Computed values

* V₇Ge(100) slab in I4/mmm, no. 139, 6.3 Å thick layer: DFT (r2SCAN) work function 4.65 eV
* Sn₂Ag₄Ba₃(001) slab in C2/m, no. 12, 9.3 Å thick layer: MS-PBEl work function 3.33 eV